compound & functional & assured HSE06 electron DOS effective mass [m0] & min[E_CB2(k) − E_CB1(k)] for k near the CBM (HSE06, up to 5 eV) [eV] \\
\hline
alpha-GaO(OH) & HSE06 & 0.32 & 2.27 \\